Simulation summary

LDA gives Y2SiBr2 (R-3m) a mean density of states in a window of roughly ±0.2 eV centred on EF of 0.179 states/eV per atom, a modulus of rigidity (Hill average) of 15.52 GPa, a Hill-averaged Young's modulus of 40.01 GPa, a C11 of 68.32 GPa, a C12 of 26.55 GPa and a C13 of 16.55 GPa. MN15-L gives LaSc (P-6m2, No. 187) a mean density of states in a window of roughly ±0.2 eV centred on EF of 1.945 states/eV per atom and a mean magnitude of the group velocity on the Fermi surface of 2.281 10⁵ m/s. LDA predicts that PdMo (Pmma, No. 51) has a mean density of states in a window of roughly ±0.2 eV centred on EF of 0.844 states/eV per atom and a mean magnitude of the group velocity on the Fermi surface of 3.662 10⁵ m/s. r²SCAN gives CuVTi2 (P42/mmc, No. 131) a mean density of states in a window of roughly ±0.2 eV centred on EF of 0.834 states/eV per atom. PBEsol predicts that HfTiWC2 (R3m) has a mean density of states in a window of roughly ±0.2 eV centred on EF of 0.331 states/eV per atom, a modulus of rigidity (Hill average) of 138.9 GPa, a Hill-averaged Young's modulus of 349.6 GPa, a C11 of 422.7 GPa, a C12 of 121.7 GPa and a C13 of 156.1 GPa. HISS gives Pt2Nb (Immm, No. 71) (under uniaxial strain of +1% in the [010] direction) a mean density of states in a window of roughly ±0.2 eV centred on EF of 0.382 states/eV per atom, a mean magnitude of the group velocity on the Fermi surface of 8.517 10⁵ m/s, an elastic strain energy of 1.031 meV atom⁻¹ and a stress along the uniaxial loading direction (positive for tension) of 2.387 GPa. r²SCAN gives WTiGe2Si2 (F222, No. 22) a mean density of states in a window of roughly ±0.2 eV centred on EF of 0.336 states/eV per atom, an intraband plasma frequency ωp (isotropic average) of 3.330 eV and a directionally averaged resistivity–mean free path product of 21.06 10⁻¹⁶ Ω m². TM gives Ta5Cr (C2/m) (+2% uniaxial strain along [001]) a mean density of states in a window of roughly ±0.2 eV centred on EF of 1.198 states/eV per atom.